Computed values

Electron carriers in Ruddlesden–Popper NaO4PrTi was studied in r²SCAN + spin-orbit coupling, where its highest power factor over relaxation time (300 K) equals 8.9 ×10¹⁰ W/(m K² s), its highest power factor over relaxation time (600 K) equals 17 ×10¹⁰ W/(m K² s) and its highest power factor over relaxation time (900 K) equals 24 ×10¹⁰ W/(m K² s).

Within r2SCAN meta-GGA, 1212-type Ba2Cu2O7PrTl (remark: has imaginary modes) is found to have a most imaginary phonon frequency of -152 cm-1, a highest phonon frequency of 581 cm-1 and a highest longitudinal phonon frequency at gamma of 574 cm-1.